First-principles data

At the Stillinger-Weber (force field) level, 2H-ZnS (+6.75% shear strain between [1-100] and [0001]) shows a lowest optical phonon at the zone centre (negative if imaginary) of 97.81 cm⁻¹.
At the r2SCAN level, orthorhombic Hf2Mo [Cmcm, #63] (+2% uniaxial strain along [010]) shows a lowest optical phonon at the zone centre (negative if imaginary) of 75.46 cm⁻¹.
According to PET-OMat-S (machine-learned potential), Ti2Sn [P63/mmc] has a lowest optical phonon at the zone centre (negative if imaginary) of 48.38 cm⁻¹.
At the PET-OMat-S (machine-learned potential) level, CaCdZn2Se4 [Pmm2] shows a lowest optical phonon at the zone centre (negative if imaginary) of 31.50 cm⁻¹.